At the PBEsol level, neutral nickel on the germanium site in Ni₆GeSi in P4/mmm, no. 123 (32-atom supercell, elemental reference states) shows a formation enthalpy of 1.9 eV.
According to MACE-MPA-0 (machine-learned potential), neutral aluminum on the boron site (site 1 of 2) in AlGaB₂P₄ in P3m1, no. 156 (32-atom supercell, elemental reference states) has a formation enthalpy of -0.7 eV.
According to SCAN, a neutral Te-on-Bi antisite in CuBiOTe in P4/nmm (32-atom cell, from the pure elements) (remark: doubtful: it includes the strain energy of another functional's geometry) has a formation enthalpy of 1.7 eV.
According to r2SCAN, a neutral Ta vacancy (4-fold site) in Ta8C5 in R-3m (26-atom cell, Ta-rich) has a formation enthalpy of 4.1 eV.